When a surface Al atom (bonded to F and 3 N; 1.7 Å below the adsorbate-free surface's top heavy atom; one of 2 alike) beside intact adsorbed HfCl4 on F-covered AlN(0001) (3 F per 4 topmost Al) (surface coverage 1.00 nm⁻²) is calculated with r2SCAN on r2SCAN+rVV10 geometries (remark: the slab has an unscreened polarization field; a bond of the surface opens), the Q_Bader of Al (ground state) is 2.43 e, the final-state partial charge on Al from Bader analysis, including the charge of the core hole is 2.77 e and the range (max − min) of Al 2p3/2 shifts over like atoms in the initial-state approximation is 0.54 eV.

When wurtzite GaN with La on 16.7% of the cation sites ((0001) film at +3% biaxial strain, one quasi-random Ga40La8N48 cell, single domain) is calculated with LDA (remark: not checked against measurements), the elastic constant C11 is 229 GPa, the elastic constant C12 is 95 GPa, the elastic constant C13 is 93 GPa, the elastic constant C33 is 261 GPa and the elastic constant C44 is 72 GPa.